Computed values

PBEsol run on Li2MnF6 in P42/mnm, -2.4% biaxial strain in the (001) plane (remark: doubtful) finished: directional harmonic mean hole mass ⟨1/mh*⟩⁻¹ = 6.610 m0
LAK run on ordered MoSe1.25S0.75 in Cm, no. 8, +0.5% [010] uniaxial strain finished: directional harmonic mean hole mass ⟨1/mh*⟩⁻¹ = 0.834 m0